First-principles data

| Compound | Case | Method | Remark | Piezoelectric coefficient e33 [C/m2] | Piezoelectric coefficient e31 [C/m2] | Piezoelectric coefficient e32 [C/m2] | Piezoelectric coefficient e15 [C/m2] | Piezoelectric coefficient e24 [C/m2] |
|---|---|---|---|---|---|---|---|---|
| Bi-doped polar orthorhombic HfO2 (Pca2₁) with Bi on 6.25% of cation sites and charge-compensating vacancies on 1.56% of O sites | zero stress, single Hf30Bi2O63 SQS, single domain, axis 1 ∥ long axis, axis 3 ∥ P (fluorite reference) | r2SCAN+rVV10 | not checked against measurements | -1.33 | -1.74 | -1.52 | -0.30 | 0.58 |